Calculated properties

| crystal | symmetry | system | method | remark | result |
|---|---|---|---|---|---|
| O_i in a-In-Ga-O (In:Ga = 1:1) | - | at a site where it rests at charge 0 as a peroxide ion, with O bonded to In at 2.17 Å, In at 2.19 Å, and O bonded to Ga at 1.96 Å, Ga at 2.20 Å, In at 2.29 Å | DFT (r2SCAN) | a learned potential made the glass; not checked against measurements, and a related check on crystals missed; one site in one model | transition level above valence band (0/-2) 0.93 eV |
| Pt₅Sr | P6/mmm | DFT-r2SCAN optimised crystal structure | DFT (r2SCAN) | - | mean Fermi velocity 5.99 ×10⁵ m/s |
| polar o-phase of Hf₀.₅Zr₀.₅O₂ (Pca2_1) with Si substituting 6.25% of the cations and 3.12% of the O sites left vacant without charge compensation | - | zero external stress, single Hf₁₅Zr₁₅Si₂O₆₂ SQS cell, concerted ferroelectric switching by O migration across the cation layers via Pbcm | r²SCAN+rVV10 | the polar phase is strongly distorted | mean travel of the anions relative to the cations 0.815 Å; effective charge of an anion over its travel -2.06 e |
| the gas-phase reaction GaMe2(OEt) → GaMe(OEt) + Me | - | - | a collision-limit estimate on PBE0-D3(BJ) | not checked against measurements | log10 of an upper bound on the high-pressure rate constant in s⁻¹ (200 °C) -14.9; log10 of an upper bound on the high-pressure rate constant in s⁻¹ (300 °C) -9.1; log10 of an upper bound on the high-pressure rate constant in s⁻¹ (400 °C) -5.0 |
| an antiparallel bilayer of PtSe2 on HfS2 in AbC CbA stacking | - | sites lettered from the bottom, anions in capitals, strained to a common lattice | HSE06-D3(BJ) on r²SCAN+rVV10 geometries | not checked against measurements | electrostatic potential step (vacuum above minus below) 71.8 mV |
| low-density amorphous InGaZnO₄ (5.24 g/cm³) | - | O atom (bonded to 1 In and 2 Zn at 1.85 to 2.04 Å), undefected host, quenched structure no. 4 | HSE06 on r²SCAN geometries | such values missed their lab check; a learned potential made the glass | quadrupole coupling C_Q of ¹⁷O 4.56 MHz |
| rhombohedral perovskite LAO | - | Si_Al-Sr_La, charge 0, C1 symmetry, atom: the defect's Si, with 6 O as neighbours | RPBE at r²SCAN's lattice | - | single-atom (Einstein) wavenumber (stiffest axis, with all other atoms held) 481 cm-1 |
| elementary step CHCH₂CCCHCHC* + O* → CHCHCCCHCHC* + OH* on Ir(211) | - | - | RPBE//rev-vdW-DF2 | - | activation barrier from the separately adsorbed reactants 1.11 eV |
| gas-phase dissociation Nb(NtBu)Cl3 → Nb(NtBu)Cl2 + Cl | - | - | ωB97M-V//ωB97X-D3(BJ) | not checked against measurements | bond dissociation energy at 0 K 4.51 eV |
| Ti(OMe)4 adsorbed on hydroxylated α-Al2O3(0001), with 15.3 bridging OH per nm² | - | molecular adsorption, coverage 0.73 nm⁻² | rev-vdW-DF2//r²SCAN+rVV10 | not checked against measurements; counts from the monomer, though the vapour can be largely dimers | adsorption energy (negative if bound) -1.18 eV |
| Ru/Ru(1 ML)/Mo(110) with the overlayer pseudomorphic, single adatom | - | - | RPBE | the same calculation in r2SCAN+rVV10 missed its lab check on metal adatoms; probably depends on the cell's size; the added element's arrangement is assumed | adsorption energy from the free atom (negative if bound) -4.923 eV |
| gas-phase dissociative ionization e⁻ + BMe2(OMe) → BMe2⁺ + OCH3 + 2 e⁻ | - | - | B2GP-PLYP-D3(BJ)//ωB97X-D3(BJ) | not checked against measurements | thermochemical threshold energy at 0 K 11.80 eV |
| freestanding (110)-oriented tetragonal Hf₀.₅Zr₀.₅O₂ (P42/nmc) thin film with a thickness of 6 cation layers | - | 2 H₂O adsorbed on each side of the slab per 26 Å² cell, Hf and Zr on alternating planes, indexed to a 3.6 × 3.6 × 5.2 Å bulk cell | one-shot HSE06 on r²SCAN+rVV10 orbitals and geometries | not checked against measurements; it may have no barrier to the lower form; sensitive to the arrangement of H; only metastable | change in ionisation energy from the bare film (from the bulk band edge, mean of both faces) -2.12 eV |
| gas-phase dissociative ionization e⁻ + SnHEt → SnH + C2H5⁺ + 2 e⁻ | - | - | CCSD(T)//ωB97X-D3(BJ) | not checked against measurements | thermochemical threshold energy at 0 K 10.22 eV |
| N-for-O substitution in amorphous In-Zn oxide with 1 In to every 5 Zn | - | 4-fold O site, pre-defect distances 2.00/2.11 Å to Zn and 2.15/2.21 Å to In | HISS | a learned potential made the glass; not checked against measurements, and a related check on crystals missed; a single hole may be bound too weakly; one site in one model | transition level below conduction band (+1/0) 0.80 eV; transition level below conduction band (0/-1) 0.72 eV; transition level above valence band (+1/0) 2.28 eV; transition level above valence band (0/-1) 2.36 eV |
| Si(100)-(2×1):F with one F per dimer atom | - | etch step (*Si)2(*SiF)Si• + XeF2(g) → (*Si)2(*SiF)SiF + XeF(g) (the dangling bond taking F from XeF2), computational cell spanning 1.18 nm² in the surface plane | rev-vdW-DF2//r²SCAN+rVV10 | r2SCAN+rVV10 missed its lab check on barriers; no saddle was found; semilocal DFT tends to lower or remove radicals' barriers; the barrier from the intact adsorbed state is unknown | overall barrier (largest rise from any state to a later one, desorption included) 0.11 eV |
| wurtzite ZnO with Li on 16.7% of the cation sites and B on 16.7% of the cation sites | - | stress-free, one quasi-random Zn32Li8B8O48 cell | hybrid DFT (HSE06) | the same calculation in r2SCAN+rVV10 missed its lab check | optical permittivity perpendicular to c 3.30; optical permittivity along c 3.37 |
| gas-phase reaction RhF6 → RhF5 + F | - | - | RPBE//PBE0-D3(BJ) | not checked against measurements | reaction enthalpy at 298 K 248.1 kJ/mol |
| asymmetric 44.4° grain boundary (1 -11 5)/(-1 -1 1) (Σ21) in bcc W | - | - | r²SCAN + Landauer transport | this method missed its lab check; a form of nearly equal energy has another resistance | specific resistance 1.24 fΩ m²; mean electron reflection probability (incident from the (1 -11 5) grain) 51.5 %; mean electron reflection probability (incident from the (-1 -1 1) grain) 51.0 %; Landauer conductance per area 0.4135 ×10¹⁵ S/m² |
| (213̄0) 180° domain wall in wurtzite BN | - | IDB*-type boundary kinked every 2½ cells, advancing by displacement of its kinks, biaxially strained by -4% in the plane normal to the polar axis | r²SCAN+rVV10 | - | mean bond length of B (inside a domain) 1.524 Å; mean bond length of B (at the wall) 1.516 Å; mean bond length of B (at the moving wall's transition state) 1.512 Å |
| coherent periodic TiO₂/SiO₂ multilayer in the anatase structure with (001)-oriented layers | - | 3 and 1 cation planes in turn, stress-free, space group C2, the ideal anatase cell's axes a ≤ b | r²SCAN+rVV10 | this method missed its lab check | soft-mode frequency along a 381 cm-1; soft-mode frequency along b 381 cm-1; soft-mode frequency along c 437 cm-1; soft-mode share of the ionic permittivity along a 0.13; soft-mode share of the ionic permittivity along b 0.13; soft-mode share of the ionic permittivity along c 0.69 |
| hcp ruthenium (101̄1) surface beneath a thin melt-quenched layer of SiO₂ | - | 40 at./nm² overlayer, 2-sample average, termination with as-cut d12 = 0.34 Å, surface cell A = 105 Å² | PBEsol + Boltzmann transport | the same calculation in r2SCAN missed its lab check; a learned potential made the layer | diffuseness 1 - p of electron scattering (share of drift momentum lost, 0 if specular) 0.851; added resistivity times thickness per surface of a thick film (averaged over current directions) 7.70 μΩ cm nm; added resistivity times thickness per surface of a thick film (current along [1-210]) 7.53 μΩ cm nm; added resistivity times thickness per surface of a thick film (current along [10-1-2]) 7.88 μΩ cm nm |
| amorphous 3:1:1 indium-gallium-zinc oxide | - | O atom (bonded to 3 In and 1 Zn; 2.96 Å from the defect) at an O vacancy (charge +2; the missing O was bonded to 2 In and 1 Zn; nearest metals In at 2.6 Å, In at 2.6 Å, Zn at 2.9 Å, Ga at 3.1 Å and In at 3.5 Å) | DFT (r2SCAN) | not checked against measurements; a learned potential made the glass; includes a lasting rearrangement of the glass; without the cell's charged background, about 0.2 eV higher per unit of positive charge; with the core hole its sign may differ | initial-state O 1s binding-energy shift (relative to its element's mean in the defect-free film) -0.02 eV; initial-state O 1s binding-energy shift (relative to the same atom without the defect) 0.18 eV |
| La(Hf) substitutional point defect at the 180° domain wall with (010) wall plane in FE orthorhombic Pca2_1 HfO₂ | - | Pbca-like wall, tetragonal mode reversed, polar layers in registry, charge state -1, defect at (0, 0, 0) in the nonpolar parent cell, one defect per 106 Å² of wall, wall motion with O passing through the cation plane | LDA on r²SCAN+rVV10 geometries | not checked against measurements | barrier for the same area of wall without the defect 1.542 eV |